Computed values

Task: estimate the MACE-MPA-0 (machine-learned potential) result for BaAuAs in P63/mmc.
Answer: energy of formation -0.93 eV/atom

Task: estimate the HSE06 result for 4H-GeC.
Answer: density 5.943 g/cm³, mean distance to the nearest neighbour 1.971 Å, lattice constant a 3.218 Å, lattice constant c 10.55 Å and mean distance from Ge to its 4 nearest neighbours 1.973 Å

Task: estimate the r2SCAN result for rhombohedral ordered Ba0.5Sr0.5LaNO in R3m, no. 160 (1 + 1 superlattice).
Answer: calculated band gap 1.43 eV

Q: What does RPA@r2SCAN give for trigonal Ni2AlSi2 in P-3m1, no. 164?
A: The energy of formation is -0.32 eV/atom.